Simulation summary

- KIrTe2 (P-3m1): Hartree-Fock+SOC lowest optical phonon at the zone centre (negative if imaginary) 83.89 cm⁻¹
- rhombohedral Zn2SbFe3O8 (R-3m, #166): PET-OMat-S (machine-learned potential) lowest optical phonon at the zone centre (negative if imaginary) 128.5 cm⁻¹
- orthorhombic ScAgAlSn (Pmmm, #47): SevenNet-l3i5 (machine-learned potential) lowest optical phonon at the zone centre (negative if imaginary) 45.49 cm⁻¹
- BaCaBi (P4/nmm): PET-MAD-S 1.6 (machine-learned potential) lowest optical phonon at the zone centre (negative if imaginary) 43.20 cm⁻¹
- Zn5Se4Te (P3m1): Stillinger-Weber (force field) lowest optical phonon at the zone centre (negative if imaginary) 20.94 cm⁻¹
- monoclinic CaCuF6 (C2/m, #12): SevenNet-0 (machine-learned potential) lowest optical phonon at the zone centre (negative if imaginary) 49.20 cm⁻¹
- Au2InSn (Pmmn), started as Pmmn: MACE-MPA-0 (machine-learned potential) lowest optical phonon at the zone centre (negative if imaginary) 27.69 cm⁻¹
- rhombohedral manganic oxide (R-3, #148): SevenNet-l3i5 (machine-learned potential) lowest optical phonon at the zone centre (negative if imaginary) 53.95 cm⁻¹
- NiAs-type titanium(II) telluride: HSE06 hybrid DFT lowest optical phonon at the zone centre (negative if imaginary) 131.7 cm⁻¹
- cubic NbRuFeIn (F-43m, #216): PET-OMat-S (machine-learned potential) lowest optical phonon at the zone centre (negative if imaginary) 162.4 cm⁻¹
- orthorhombic Mo2IrCo5 (Amm2, #38): PET-OMat-S (machine-learned potential) lowest optical phonon at the zone centre (negative if imaginary) 113.7 cm⁻¹
- monoclinic ordered Mg0.5Hg0.25Zn0.25Te (Pm, #6): SevenNet-l3i5 (machine-learned potential) lowest optical phonon at the zone centre (negative if imaginary) 21.19 cm⁻¹